Calculated properties

Cs4EuAl2Te6 (space group C2/m); PBE; formation energy: -0.99 eV/atom
Li₂AlMoO₄ (space group P4₁22, #91); r2SCAN+U; formation energy: -2.53 eV/atom
Ta₂Mn₂Fe (space group I4/mmm, #139); r2SCAN; formation energy: 0.00 eV/atom
ScCrV₂O₆ (space group P1, #1); r2SCAN+U; formation energy: -2.81 eV/atom
ordered Cs₀.₅Rb₁.₅O (space group P-4m2, #115); r2SCAN+rVV10; formation energy: -1.12 eV/atom
LiCo₂O₃ (space group P-3m1, #164); r2SCAN+U+rVV10; formation energy: -1.41 eV/atom
RbIrF₅ (space group P4/mmm, #123); r2SCAN; formation energy: -2.11 eV/atom
Cs₂HgTe₂ (space group I4/mmm, #139); PBE; formation energy: -0.80 eV/atom
LiCaGa2Ge2 (space group P-3m1); PBE; formation energy: -0.37 eV/atom
calcium borohydride (space group I-42d, #122); HSE06; formation energy: -0.36 eV/atom
CaCu2Sn (space group R-3m); r2SCAN; formation energy: -0.26 eV/atom
LiMnTiO₄ (space group C2/m, #12); r2SCAN+U; formation energy: -2.60 eV/atom
Pd₂ZrO₆ (space group P-31m, #162); r2SCAN+rVV10; formation energy: -1.55 eV/atom
TiNbC₂ (space group I4₁/amd, #141); r2SCAN; formation energy: -0.85 eV/atom
URu2Pt (space group P4/mmm); r2SCAN; formation energy: -0.56 eV/atom
defect chalcopyrite zinc gallium telluride (space group I-4, #82); r2SCAN; formation energy: -0.47 eV/atom
BaCdOS (space group Cmcm, #63); r2SCAN; formation energy: -1.84 eV/atom
Sc2(BO3)F3 (space group P321); HSE06; formation energy: -3.62 eV/atom
LiSnTe₂ (space group I4₁/amd, #141); r2SCAN; formation energy: -0.55 eV/atom
LaMgBi (space group I4/mmm, #139); r2SCAN+rVV10; formation energy: -0.78 eV/atom
LiV₂O₃(OH) (space group P2₁/m, #11); r2SCAN+U+rVV10; formation energy: -2.22 eV/atom
lead metatantalate (space group P6₃/mcm, #193); r2SCAN; formation energy: -2.73 eV/atom
La₂RhO₄ (space group Cmce, #64); r2SCAN; formation energy: -2.70 eV/atom
carbon nitride (space group I-42m, #121); PBE; formation energy: 0.63 eV/atom
cesium azide (space group C2/m, #12); r2SCAN+rVV10; formation energy: -0.24 eV/atom [lab value: CsN3 (I4/mcm): formation enthalpy = -4.7 kcal/mol, or -0.051 eV/atom (298 K)]
Lu₂Sc₂N₂S₃ (space group C2/m, #12); HSE06; formation energy: -2.06 eV/atom
MgPdF6 (space group P-1); r2SCAN+rVV10; formation energy: -2.34 eV/atom
MgNiGa (space group Cmcm, #63); r2SCAN; formation energy: -0.35 eV/atom
Na₂MgTe₂ (space group P-3m1, #164); r2SCAN+rVV10; formation energy: -0.97 eV/atom
Zn2P2S6 (space group C2/m); HSE06; formation energy: -0.51 eV/atom
KC₈Br (space group P2₁/m, #11); r2SCAN+rVV10; formation energy: -0.37 eV/atom
Nb₂P₅ (space group C2/m, #12); r2SCAN; formation energy: -0.65 eV/atom